Computed values

## pair of neutral Ga and Os atoms in vacuum, projectile: Ga, target: Os at rest, energy: lab frame, scattering: classical, potential: repulsive part, state: lowest found
scalar-relativistic r²SCAN results
remark: not checked against measurements
nuclear stopping cross section at 137 eV: 242 eV Å²
nuclear stopping cross section at 410 eV: 466 eV Å²
nuclear stopping cross section at 1367 eV: 888 eV Å²
nuclear stopping cross section at 4100 eV: 1510 eV Å²

## threefold-coordinated Si atom bonded to two Si and one O, close to the interface of HfO2/SiO2 on Si(001), 0.5 Å into the Si from interface 4, the lower (001) face of Si against SiO2, total charge 0, reaction: Si-H → bare Si + H on a nearby anion
RPBE + transition-state theory with a kT/h prefactor results
remark: one path at one site in one model; no saddle lies above both ends; the same calculation in HSE06 missed its lab check
log10(k_f/s⁻¹) with zero-point energy correction at 125 °C: -16.4
log10(k_f/s⁻¹) with zero-point energy correction at 400 °C: -4.2